Computed values

At the HSE06 level, the neutral Zn vacancy (V_Zn) in Mg2ScZn in F-43m, No. 216 (32-atom cell, from the pure elements) (remark: doubtful: it includes the strain energy of another functional's geometry) shows an E_form of 1.89 eV. At the r²SCAN level, Zr2PdGa in P4/mmm, No. 123 shows an electronic density of states near the Fermi level (within about 0.2 eV) of 0.674 states/eV per atom. According to PBEsol, a neutral N vacancy (site 3 of 4) in ScAlN2 in P2/m (24-atom cell, from the pure elements) has an E_form of 3.61 eV. At the LDA level, Fe2Co3Si3 in Amm2 (remark: doubtful: the cell and its end members may not have kept one structure) shows a mixing enthalpy with respect to Cmmm Fe5Si3 and Cmmm Co5Si3 of 31.68 meV/atom. According to HSE06, the (10-10) surface of Mg2HfPt3 in P-3m1 (11.8 Å film) has an electronic density of states near the Fermi level (within about 0.2 eV) of 0.395 states/eV per atom. According to r2SCAN+rVV10, the neutral Ge vacancy (V_Ge) (next to 2 Ge and 2 Si) in ordered Ge0.4Si0.6 in I-4m2, No. 119 (50-atom cell, Si-rich) (remark: doubtful: it includes the strain energy of another functional's geometry) has an E_form of 3.44 eV. At the PBEsol level, the neutral Ni vacancy (V_Ni) (site 1 of 5) in CrNi14Cu in P4/mmm, No. 123 (32-atom cell) shows an electronic density of states near the Fermi level (within about 0.4 eV) of 1.554 states/eV per atom, a spin polarization around the Fermi energy of -32.75 %, a total magnetization of the cell of 13.39 μB and a maximum local spin moment of 0.863 μB. At the PET-OMat-S (machine-learned potential) level, Cd on the Ga site (Cd_Ga) in La2Ni2Ga in C2/c, No. 15 (1 in 6) shows a substitution energy of 0.75 eV. According to PBEsol, the (101) surface of scheelite-type LuVO4 in I41/a (4.5 Å film) has an ionization energy of 7.14 eV. At the r²SCAN level, La2Sc2BiSb in I4mm, No. 107 shows a heat of formation of -0.92 eV per atom. According to optB88-vdW, the (110) surface of Y8C4Bi in C2/m (10.4 Å film) has a vacuum work function of 2.15 eV. At the r²SCAN level, the Y8Al (110) surface in I4/mmm, No. 139 (22.1 Å film) shows a vacuum work function of 3.04 eV. At the MGGAC level, a neutral Au-on-Al antisite in YAuAgAl in F-43m (32-atom cell) shows an electronic density of states near the Fermi level (within about 0.4 eV) of 0.391 states/eV per atom. At the PBEsol level, the Fe2Ir (100) surface in C2/m, No. 12 (12.5 Å film) shows a magnetic moment per atom of 1.58 Bohr magnetons per atom. At the PET-OMAD-S (machine-learned potential) level, a neutral As interstitial (As_i) in Hg2AsCl2 in C2/m, No. 12 (40-atom cell, from the pure elements) shows an E_form of 0.93 eV. At the DD-r2SCANH level, SrCaW2O8 in P2, No. 3 shows a computed Eg of 5.68 eV. At the OFR2 level, K2IrO4 in C2/m, No. 12 (remark: doubtful: differences from other cells or methods may come from unequal k-meshes, smearings or other settings) shows a maximum local spin moment of 0.457 μB. According to HSE06, the lithium zinc orthophosphate (100) surface in I-4, No. 82 (11.8 Å film) has a surface energy σ of 0.65 J/m². According to mBEEF, the Ba5P4 (001) surface in Cmce, No. 64 (8.3 Å film) has an ionization energy of 2.31 eV. According to PBEsol, the LaIrSbO6 (11-20) surface in P312, No. 149 (7.9 Å film) has a vacuum work function of 5.36 eV. According to PET-OMat-S (machine-learned potential), the neutral In vacancy (V_In) in MgLaZnIn2 in I-4m2, No. 119 (25-atom cell, from the pure elements) has an E_form of 0.39 eV. At the SCAN+rVV10 level, S substituting for N (site 4 of 7) in Sc4Al3N7 in Cm (1 in 21) (remark: doubtful: it includes the strain energy of another functional's geometry) shows a substitution energy of 2.51 eV. According to TM, Rh on the Cu site (Rh_Cu) (next to 8 Cu) in beta1-Cu3Al in Fm-3m, No. 225 (1 in 24) (remark: doubtful: it includes the strain energy of another functional's geometry) has a substitution energy of -0.57 eV. According to r²SCAN, Cr on the Pd site (Cr_Pd) in CsCl-type PdIn (1 in 16) (remark: doubtful) has a total magnetization of the cell of 3.615 μB. At the SevenNet-0 (machine-learned potential) level, Al on the Zn site (Al_Zn) in Cu2ZnSiSSe3 in Cm, No. 8 (1 in 4) shows a substitution energy of -0.16 eV. At the rVV10 level, Cd on the Cu site (Cd_Cu) in LaCu2Sb2Se2O4 in Fmmm, No. 69 (1 in 6) (remark: doubtful: it relaxed to a cell whose proportions differ from the given one's by over 8%) shows a substitution energy of -0.32 eV. At the HSE06 level, a neutral Li interstitial (Li_i) in RbLiHgF6 in P312, No. 149 (27-atom cell, from the pure elements) (remark: doubtful: it includes the strain energy of another functional's geometry) shows an E_form of -7.64 eV. At the r²SCAN level, MgHf2C in P63/mmc shows an a-axis length of 3.278 angstrom and a unit-cell edge length c of 15.65 angstrom. At the HSE06 level, Cl on the B site (Cl_B) (9-fold site) in Ti3B4 in C2/m, No. 12 (1 in 20) shows an electronic density of states near the Fermi level (within about 0.4 eV) of 0.237 states/eV per atom. At the SevenNet-l3i5 (machine-learned potential) level, Cu on the Pd site (Cu_Pd) (11-fold site) in Pd2P in P31m, No. 157 (1 in 18) shows a substitution energy of 0.46 eV. At the r2SCAN+SOC level, Ge on the Ga site (Ge_Ga) (site 4 of 9) in Ir2Ga9 in Pc, No. 7 (1 in 36) (remark: doubtful: it includes the strain energy of another functional's geometry) shows a substitution energy of 0.38 eV. At the PET-OMAD-S (machine-learned potential) level, the neutral Hf vacancy (V_Hf) (next to 6 Hf, 3 Nb and 3 Ti) in Hf2Ti3Nb3C4 in P3m1, No. 156 (48-atom cell, from the pure elements) shows an E_form of 2.19 eV.